a-SiO2 (4.1 OH/nm²), reaction O-H* + NiCp2 → O-Ni(C5H5)* + CpH (NiCp2 = bis(cyclopentadienyl)nickel) at a full inhibitor layer of (dimethylamino)trimethylsilane (bound by SiMe3(NMe2) + H* → SiC3H9* + C2H7N; 2.8 per nm²), less one molecule per cell,, lateral cell area: 1.45 nm² / r2SCAN+rVV10 (remark: one patch of a glass that a learned potential made; the slab has a lower form) / reacting H-C distance at the transition state: 1.31 Å / reacting Ni-O distance at the transition state: 2.03 Å / reacting O-H distance at the transition state: 1.35 Å / reacting Ni-C distance at the transition state (shortest of 5): 2.24 Å / reacting Ni-C distance at the transition state (longest of 5): 3.09 Å